DFT results

Ga vacancy near the interface of coherently strained Al0.25Ga0.75N on GaN(0001) (in GaN, 6.2 Å from interface 1 (GaN (0001), Ga face, against Al0.25Ga0.75N), 4 N neighbours) was studied in TASK (remark: one site in one model; the defect moves or rebonds away from this site; the same calculation in HSE06 missed its lab check), where its ε(+3/0) − E_VBM, GaN equals 0.05 eV.
V_O defect in the interface region of Al2SiO5 on GaN(0001) (3.3 Angstrom into the amorphous Al2SiO5 layer from interface 2, the N-face (000-1) GaN/Al2SiO5 interface, site bonded to 1 Al, 1 Si) was studied in r²SCAN (remark: one site in one model; one charge is only metastable; a nearby site is lower; a lower state of another sort isn't counted; includes a wider rearrangement of the stack; a lower structure may be missing; the same calculation in HSE06 missed its lab check), where its ε(+2/+1) − E_VBM, GaN equals 2.79 eV.
Within HSE06, O_N at a two-Si-backed N dangling-bond site near the interface of Si3N4 with the polar faces of GaN (2.5 Å into amorphous Si3N4 from interface 2 (N face, (000-1), of GaN)) (remark: one site in one model; one charge is only metastable; this method missed its lab check) is found to have an ε(-1/-2) − E_VBM, GaN of 3.57 eV.
Ge on Ga's site with added H near the interface of SiO2 on the polar faces of GaN (3.2 Å deep in GaN, interface 1, Ga-face (0001) GaN/SiO2) was studied in HSE06 (remark: one site in one model; one charge is only metastable; this method missed its lab check), where its ε(+1/0) − E_VBM, GaN equals 3.25 eV.
Within HISS, V_O defect in the interface region of HfO2 on GaN(0001) (0.8 Å into amorphous HfO2 from interface 1 (Ga face, (0001), of GaN)) (remark: one site in one model; one charge is only metastable; the glass itself may hold the carrier; includes a wider rearrangement of the stack; the same calculation in HSE06 missed its lab check) is found to have an ε(0/-1) − E_VBM, GaN of 5.02 eV and an ε(0/-2) − E_VBM, GaN of 4.91 eV.
Within HISS, the O_N centre near the interface of Al2O3-capped GaN(0001) (0.9 Å deep in GaN, interface 1, Ga-face (0001) GaN/Al2O3) (remark: one site in one model; the same calculation in HSE06 missed its lab check) is found to have an ε(+1/-1) − E_VBM, GaN of 3.82 eV.